First-principles data

Compound  Space group  Functional  Result
YRhIrB2  I-4m2  r²SCAN  volume-specific absorption cross-section σ_abs/V of a small sphere in H₂O (400–700 nm) 17 μm²/μm³; volume-specific absorption cross-section σ_abs/V of a small sphere in H₂O (700–1350 nm) 7.8 μm²/μm³
Hf2Co6B  P4/mmm  r²SCAN  Hf magnetic moment -0.19 μB; B magnetic moment -0.05 μB
GaPaF6  Fm-3m  HSE06  calculated bandgap 3.79 eV
Na2ScCrS4  P2/m  r²SCAN  effective mass of holes in the a direction 0.80 m_e; hole mass along the b-axis 1.1 m_e; effective mass of holes along c* 7.9 m_e
NbIr6Zn5  Cmmm  r²SCAN  Nb 4d orbital occupancy per atom 4.1; band center ε_4d − E_F of occupied Nb states -3.82 eV; Ir 5d orbital occupancy per atom 8.3; band center ε_5d − E_F of occupied Ir states -2.71 eV; Zn 3d orbital occupancy per atom 10; band center ε_3d − E_F of occupied Zn states -6.99 eV
ThRu3Si2  P6/mmm  r²SCAN  DOS at E_F with SOC 0.52 per eV per atom
VPd2Pt6  C2/m  r²SCAN  ρλ figure of merit along the worst transport axis 15.3 ×10⁻¹⁶ Ω m²
NaAu(CN3S2)2·3H2O  P-1  r2SCAN with spin–orbit coupling  r2SCAN E_g w/ SOC 2.08 eV